formula; system; method; remark; result
Ga_Si near the interface of the SiO2-capped polar faces of Al0.25Ga0.75N; 2.3 Å deep in a-SiO2 beyond interface no. 1 (metal-polar Al0.25Ga0.75N(0001)), site bound to 4 O; HISS; "one site in one model; includes a wider rearrangement of the stack; involves a charge at which the stack's own anions bond to each other; not converged with the cell's size; the same calculation in HSE06 missed its lab check"; U_eff (q = 0) -0.17 eV
Rh(CH2CHCH2)(CO)2 + GeH4 → RhH(CO)2 + GeH3CH2CHCH2 TS (ligand exchange, gas phase); singlet channel, step 2 out of 2; ωB97X-D3(BJ); -; "abs(ν_imag) 186 cm-1; length of the extra rhodium-germanium bond connecting the two reaction partners 2.63 Å; bond order (Mayer) of the additional Rh···Ge bonding interaction between the reactants 0.40; overall charge on the first reactant's atoms by Hirshfeld (stockholder) partitioning 0.09 e"
TMS-functionalized α-cristobalite SiO2(101) with 2.4 O-TMS and 2.4 OH per nm²; Si atom (bonded to 2 Cl, and to O of the surface) of intact adsorbed SiCl2, adsorption density 0.61 nm⁻²; r2SCAN on r2SCAN+rVV10 geometries; "one of several forms of this termination; at best metastable, as a reacted form is lower"; "ground-state q_Bader(Si) 1.55 e; QTAIM charge of Si in the presence of the core hole, including the hole's charge 1.46 e; core-hole-induced increase in the adsorbate's Bader electron count (overestimates CT) 0.30"
the reaction MoO2I2* → MoOI2* + O* on Mo(110) precovered with 14.3 Zn per nm²; 1.12 nm² cell; harmonic transition-state theory on RPBE//rev-vdW-DF2; "an adsorbed state may be short-lived; it may split as it lands; DFT didn't follow the whole path; may be too fast, as any rise to the separated fragments isn't counted"; "log10 of the forward rate constant in s⁻¹ at 200 °C 1.3; log10 of the forward rate constant in s⁻¹ at 300 °C 3.3; log10 of the forward rate constant in s⁻¹ at 400 °C 4.6"